Computed values

formula, system, theory, result
homogeneous gas-phase protolytic reaction between Sn(CH3)4 and N2H4 producing Sn(NH2NH)(CH3)3 and CH4, -, ωB97X-D3(BJ), Sn-N distance (new bond in the first product) 2.04 Å; Sn-N Mayer bond order (new bond in the first product) 0.89; Hirshfeld charge on the Sn in the first product 0.56 e; H-C distance (new bond in the second product) 1.10 Å; H-C Mayer bond order (new bond in the second product) 1.00
second transition state in the aqueous cleavage of the Sn-N bond of SnF3-NHSn(OH)3 (a cluster model of the oxidised surface of a nitride of Sn) by F⁻, "3 further explicit waters, etchant at 1 mol/L, a path on which the metal first binds the new group; at this point: Sn-O forms and Sn-N breaks", B3LYP-D4/C-PCM, Sn-N distance (bond to the leaving group) 3.229 Å; magnitude of the imaginary frequency 86 cm-1; Sn-O distance (forming bond) 2.287 Å; angle between the forming bond and the bond to the leaving group 136 degrees